Formula; Space group; System; Functional; Remark; Energy of substitution [eV]
Au4SnSr; No. 216; lanthanum replacing strontium, 1 in 4; AM05; doubtful: it includes the strain energy of another functional's geometry; -0.47
CdCu2SSnTe3; No. 8; bismuth replacing tellurium (site 2 of 2), 1 in 12; r2SCAN meta-GGA; -; 1.33
germanium(IV) sulfide (GeS2); No. 137; rhodium replacing germanium, 1 in 8; SOGGA11; doubtful: it includes the strain energy of another functional's geometry; 2.30
ordered In0.5Ga0.5As; No. 38; selenium replacing arsenic (next to 1 As and 5 In), 1 in 24; r2SCAN meta-GGA; doubtful: the cells may differ in a second way, such as a distortion that only some of them made, so their differences needn't come from the stated change; -0.83